Computed values

The (1-20) surface of Ti9N7 (space group P-1) was studied in r2SCAN, where its surface energy equals 1.63 J/m².